CHGNet 0.3.0 (machine-learned potential) gives rhombohedral Ti₄C₃N [R-3m] an atomic volume of 10.0 Å^3/atom.
SCAN predicts that Zn4SeTe3 [P3m1] (remark: doubtful: the cell isn't fully relaxed) has an atomic volume of 26.7 Å^3/atom.
DFT (PBE) gives monoclinic MoHfO₅ [C2/m] an atomic volume of 14.7 Å^3/atom.
DFT (PBE) predicts that monoclinic ordered Cs₀.₅Rb₀.₅I₄ [Pc] (biaxial ε∥ = -2%, (001) plane) has an atomic volume of 50.8 Å^3/atom.